o-HfO2 [#29], hafnium–oxygen divacancy, charge -3, spin 1/2, on the O site with 3 Hf at a mean 2.10 Å, about C1 symmetry, nucleus: Hf with 6 O at 2.01 to 2.24 Å, 3.5 Å from the atom with the most spin
functional: PBEsol on HSE06 geometries
remark: hardly checked against measurements for such a metal; the electron may be partly the host's own; the orbital term is left out, and may be large; the isotropic part lacks core polarization
¹⁷⁷Hf Fermi contact hyperfine interaction: 152 MHz
¹⁷⁷Hf anisotropic hyperfine parameter b (A∥ = a + 2b): 12.4 MHz